Simulation summary

Within r²SCAN on r²SCAN+rVV10 geometries, a C atom (in C8H24N4Ta; bonded to 3 H and N; one of 8 alike) of the adsorbed product of the step Ta(NMe2)5 → Ta(NMe2)4* + NMe2* on bare monoclinic HfO2(-111) (coverage 0.76 per nm²) (remark: the product may have lower forms) is found to have a Bader charge of C (ground state) of 0.33 e, a Bader charge of C (with the core hole, counting its charge) of -0.78 e, an adsorbate's gain of Bader electrons with the core hole (which overstates the charge transfer) of 0.15 and a range of the initial-state C 1s shifts over the like atoms (highest less lowest) of 0.70 eV.